Calculated properties

rSCAN gives zinc-blende ZnSe (F-43m) (remark: doubtful: it includes the strain energy of another functional's geometry) a ΔEf of -0.84 eV/atom. In the lab, it shows a formation enthalpy of -157.8 kJ/mol, or -0.8177 eV/atom (α, 298.15 K, second-law evaluation, uncertainty 13, torsion-effusion vapour pressure). DFT (r2SCAN) predicts that VNbTaN3 (P3m1) (+3% axial strain in the [0001] direction) has a calculated E_gap of 0.00 eV. DFT (r2SCAN) predicts that NiPdGe2 (Pmc2_1) ((001) plane strained biaxially by -4.5%, remaining dimensions unchanged) has an electronic DOS in a window of about ±0.2 eV centered on the Fermi energy of 0.266 states/eV per atom, a strain energy of 65.67 meV atom⁻¹ and a direction-averaged in-plane stress σip (positive for tension) of -17.46 GPa. HSE06@PBE predicts that Au3AgO2 (R-3m) (+0.75% (0001) biaxial strain) has a calculated direct band gap of 1.927 eV. PET-OMat-S (machine-learned potential) gives WHfO2 (P-6) (remark: without LO-TO splitting) a highest optical phonon frequency at Γ of 493 cm⁻¹. DFT (LDA) gives MnCoS2 (R-3m) (+2% uniaxial strain along [0001]) a net magnetic moment μ of 1.08 μB/atom. MACE-MPA-0 (machine-learned potential) predicts that SnCuLi (P6_3/mmc) has a B0 of 59 GPa. PET-OMat-S+D3(BJ) (machine-learned potential) gives monoclinic GaInO3 (-3% (001) biaxial strain) a strain energy of 18.79 meV atom⁻¹ and a direction-averaged in-plane stress σip (positive for tension) of -7.668 GPa.